Simulation summary

At the the filling of voids (a learned potential's choice of filling) level, LaPdAl2 (Cmcm) (element: H) shows an incorporated H content x (atoms/f.u.) of 2.
At the the filling of voids (a learned potential's choice of filling) level, CsCl-type LaIn (Pm-3m) (element: H) shows an incorporated H content x (atoms/f.u.) of 2.